Calculated properties

compound, system, theory, remark, result
"a 2-atom Fe cluster on Ru(0001), with a quarter layer of O in hcp hollows (2×2)", "lowest form found, including any reaction with the surface", r²SCAN+rVV10, "it reacts with the surface, and a lower structure may well be missing; the slab's magnetism may be an artefact", shortest Fe-Fe distance within the cluster 2.62 Å; shortest distance to a surface O atom 1.77 Å; net Bader charge on the cluster 1.70 e; net Hirshfeld spin moment on the cluster 0.0 μB; adhesion energy against the free cluster frozen in this shape (positive if bound) 7.32 eV
a 2-atom Fe cluster on monolayer 1T-HfS2, lowest flat-lying form, r²SCAN+rVV10, -, shortest Fe-Fe distance within the cluster 2.30 Å; shortest distance to a surface S atom 2.19 Å; net Bader charge on the cluster 1.02 e; net Hirshfeld spin moment on the cluster 5.0 μB; adhesion energy against the free cluster frozen in this shape (positive if bound) 4.38 eV